{"formula": "15R-SiC", "sg": "R3m", "case": "-0.8% uniaxial strain along [1-100]", "lab value": "unstrained SiC (15R, R3m): electron mass = 1 m_e", "xc": "r2SCAN meta-GGA", "conduction-band effective mass [mₑ]": 0.35}
{"formula": "FLiO2Se", "sg": "P21/m, No. 11", "xc": "HSE06 hybrid DFT", "conduction-band effective mass [mₑ]": 2.75}
{"formula": "BaBiLiSSe2", "sg": "Cmcm, No. 63", "xc": "r2SCAN meta-GGA", "conduction-band effective mass [mₑ]": 0.30}
{"formula": "barium thallium niobium oxide Ba2TlNbO6", "sg": "R-3, No. 148", "xc": "DFT (PBEsol)", "conduction-band effective mass [mₑ]": 0.37}
{"formula": "GeHBr3", "sg": "P63", "xc": "r2SCAN+D3(BJ)", "conduction-band effective mass [mₑ]": 0.88}
{"formula": "Cd3S2Te2Zn", "sg": "P3m1, No. 156", "xc": "r2SCAN meta-GGA", "conduction-band effective mass [mₑ]": 0.13}
{"formula": "C18H10Cl2O2Se2", "sg": "P-1", "case": "at 1 GPa", "xc": "rVV10", "conduction-band effective mass [mₑ]": 4.26}
{"formula": "SrSnO3 (strontium stannate)", "sg": "Imma, No. 74", "case": "(100)-plane biaxial strain: +2%", "xc": "DFT (PBEsol)", "conduction-band effective mass [mₑ]": 0.34}
{"formula": "C10H22MgN4O16P4", "sg": "P-1, No. 2", "case": "at 2 GPa", "xc": "DFT-LDA", "remark": "doubtful", "conduction-band effective mass [mₑ]": 6.69}
{"formula": "SiH3Br (bromosilane)", "sg": "Cmc21, No. 36", "xc": "r2SCAN+D3(BJ)", "conduction-band effective mass [mₑ]": 0.66}
{"formula": "Ag3AlGa2S6", "sg": "P31c", "case": "+2.4% uniaxial strain along [11-20], other dimensions held", "xc": "SG4", "remark": "doubtful: the result may have an error that comes from the set-up or the analysis", "conduction-band effective mass [mₑ]": 0.13}
{"formula": "hafnium ruthenium palladium arsenide Hf2RuPdAs2", "sg": "I-42d, No. 122", "xc": "DFT (PBEsol)", "remark": "doubtful: the gap is so narrow that the bands may be inverted", "conduction-band effective mass [mₑ]": 0.15}
{"formula": "PF3 (phosphorus trifluoride)", "sg": "P63, No. 173", "xc": "r2SCAN+D3(BJ)", "remark": "doubtful", "conduction-band effective mass [mₑ]": 2.39}
{"formula": "Kr (krypton)", "sg": "Fm-3m, No. 225", "case": "(111)-plane biaxial strain: +3%, cell clamped out of plane", "lab value": "unstrained Kr (solid, Fm-3m): electron mass = 0.5 m_e (from Wannier series of methyl iodide impurity, impurity absorption spectra)", "xc": "PBEsol+D3(BJ)+SOC", "conduction-band effective mass [mₑ]": 0.54}
{"formula": "In2Si2O7 (indium disilicate)", "sg": "Fd-3m, No. 227", "case": "strained +3.6% in shear between [001] and [110]", "xc": "DFT (PBEsol)", "conduction-band effective mass [mₑ]": 0.27}
{"formula": "calcium tin telluride Ca4SnTe5", "sg": "I4/mmm, No. 139", "case": "at 3 GPa", "xc": "DFT (PBEsol)", "conduction-band effective mass [mₑ]": 0.33}
{"formula": "Ag2CdS2Se2Si", "sg": "C2, No. 5", "case": "(001)-plane biaxial strain: +1.6%, cell clamped out of plane", "xc": "r2SCAN meta-GGA", "conduction-band effective mass [mₑ]": 0.16}
{"formula": "CdSe (cadmium selenide)", "sg": "R-3m, No. 166", "lab value": "CdSe (phase not stated): electron mass = 0.13 m_e (4 K)", "xc": "r2SCAN+D3(BJ)", "conduction-band effective mass [mₑ]": 0.11}
{"formula": "barium bismuth oxide BaBi2O4", "sg": "Fd-3m, No. 227", "xc": "DFT (PBEsol)", "conduction-band effective mass [mₑ]": 0.41}
{"formula": "C46H26Br6N8O12", "sg": "P-1, No. 2", "case": "at 1 GPa", "xc": "vdW-DF2", "remark": "doubtful", "conduction-band effective mass [mₑ]": 5.57}
{"formula": "O6Si2Ti", "sg": "C2, No. 5", "case": "+2.4% strain applied along the [010] axis", "xc": "DFT (PBEsol)", "remark": "doubtful", "conduction-band effective mass [mₑ]": 4.60}
{"formula": "AgIO2Sr2", "sg": "R-3m, No. 166", "xc": "SOGGA", "remark": "doubtful", "conduction-band effective mass [mₑ]": 0.54}
{"formula": "HfSn2S2Se4", "sg": "P3m1", "xc": "LAK", "conduction-band effective mass [mₑ]": 0.47}
{"formula": "SiN2", "sg": "Pa-3", "xc": "r2SCAN+rVV10", "conduction-band effective mass [mₑ]": 0.63}
{"formula": "N2O2Pt", "sg": "R-3m, No. 166", "xc": "vdW-DF-cx", "conduction-band effective mass [mₑ]": 2.72}
{"formula": "delafossite silver aluminate", "sg": "R-3m, No. 166", "case": "+0.75% strain applied along the [11-20] axis", "xc": "DFT-LDA", "conduction-band effective mass [mₑ]": 0.51}
{"formula": "sodium silver hafnium telluride NaAg3HfTe4", "sg": "P-43m, No. 215", "xc": "M06-SX", "conduction-band effective mass [mₑ]": 1.62}
{"formula": "magnesium silver scandium selenide MgAgScSe3", "sg": "Cm, No. 8", "xc": "r2SCAN meta-GGA", "conduction-band effective mass [mₑ]": 1.48}
{"formula": "calcium lead telluride CaPb2Te3", "sg": "Immm, No. 71", "case": "-0.5% strain applied along the [010] axis", "xc": "TASK", "remark": "doubtful", "conduction-band effective mass [mₑ]": 0.18}
{"formula": "triclinic tungsten trioxide", "sg": "P-1, No. 2", "lab value": "WO3 (P21/c): electron mass = 0.9 m_e (298 K, approximate value)", "xc": "DFT (PBEsol)", "remark": "doubtful", "conduction-band effective mass [mₑ]": 0.44}
{"formula": "Pb7SSe5Te", "sg": "R3m, No. 160", "xc": "r2SCAN meta-GGA", "remark": "doubtful", "conduction-band effective mass [mₑ]": 0.16}
{"formula": "CaO6SeSn", "sg": "P312, No. 149", "xc": "DFT (PBEsol)", "conduction-band effective mass [mₑ]": 0.46}